Q: What does r2SCAN give for K2AuAgS2 (space group C2/m)?
A: The average Ag-site bond length (2 nearest neighbors) is 2.389 Å.